Simulation summary

r2SCAN+rVV10 gives BaHf4Se8 (space group R-3m, no. 166) an electrons per atom (filled shells, Ba 5p) of 6.0, a band centre from the Fermi level (filled shells, Ba 5p) of -14.41 eV, an electrons per atom (filled shells, Hf 5d) of 2.8, an electrons per atom (filled shells, Se 4p) of 4.6 and a band centre from the Fermi level (filled shells, Se 4p) of -4.00 eV. r2SCAN+rVV10 shifted to the HSE06 gap gives C3HAg2N3O3 (space group C2/c, no. 15) an onset of direct absorption at 1 per μm of 3.72 eV, a calculated onset above band gap of 0.04 eV, an onset of direct absorption at 10 per μm of 3.73 eV, a direct absorption at 589 nm of 0.00 per μm and an efficiency of an ideal solar cell 0.5 μm thick by direct absorption of 0.5 %. r2SCAN predicts that ScPd6Pt (space group P4/mmm) has a mean Bader basin volume (Sc) of 9.7 Å³, a mean Bader basin volume (Pd) of 16.0 Å³ and a mean Bader basin volume (Pt) of 17.3 Å³. r2SCAN predicts that Ca8Au2Bi (space group C2/m, no. 12) has a states at Fermi level with spin-orbit coupling of 0.58 per eV per atom. r2SCAN predicts that Ag2Mg3Cl8 (space group C2/m) has an electron density of states mass of 0.40 m_e, an effective density of conduction states at 300 K of 6.4e+18 per cm³, a distance to the next conduction band of 1.36 eV, a hole mass of 2.7 m_e, a hole density of states mass of 5.2 m_e and an effective density of valence states at 300 K of 3e+20 per cm³. r2SCAN gives Ca3Zn (space group Pnma, no. 62) an energy of formation of -0.12 eV/atom. HSE06 gives Tl3Pb2PaS6 (space group C2/m, no. 12) a calculated least direct gap of 2.64 eV, a calculated band gap with spin-orbit coupling of 2.20 eV and a calculated least direct gap with spin-orbit coupling of 2.38 eV. r2SCAN+rVV10 predicts that RaCuCmSe3 (space group Cmcm, no. 63) has an energy of formation of -1.75 eV/atom. r2SCAN with spin–orbit coupling predicts that K3ScSb2 (space group Ibam, no. 72) has a valence spin splitting of 0.00 meV, a valence spin splitting coefficient α of 0.00 eV Å, a conduction spin splitting of 0.00 meV and a conduction spin splitting coefficient α of 0.00 eV Å. r2SCAN+rVV10 predicts that Fe2TiTe3 (space group P21/m) has a field gradient Vzz (Ti) of -1.56 ×10²¹ V/m², a field gradient's asymmetry (Ti) of 0.37, a quadrupole coupling size (Ti) of 9.31 MHz and a highest NQR line (Ti) of 1.97 MHz. r2SCAN predicts that Ga(SO4)(OH) (space group C2/c, no. 15) has a mean Bader basin volume (Ga) of 6.8 Å³, a mean Bader basin volume (H) of 1.8 Å³, a mean Bader basin volume (S) of 3.3 Å³ and a mean Bader basin volume (O) of 13.9 Å³. r2SCAN predicts that Sc3Rh (space group Immm) has a permittivity at 633 nm (ε1) of -1.2 and a permittivity at 633 nm (ε2) of 17.